Simulation summary

r²SCAN run on hexagonal gallium nitride, lithium-hydrogen pair (Li(Ga)–Hᵢ), q = -1 (remark: such values missed their lab check, which had only other elements) finished: mean initial-state Ga 2p binding energy shift of 3 atoms at 3.1 Å from the defect centre, relative to the pristine crystal = -0.20 eV, mean initial-state Ga 2p binding energy shift of 5 atoms at 3.2 Å from the defect centre, relative to the pristine crystal = -0.61 eV, mean initial-state Ga 2p binding energy shift of 3 atoms at 3.4 Å from the defect centre, relative to the pristine crystal = -0.54 eV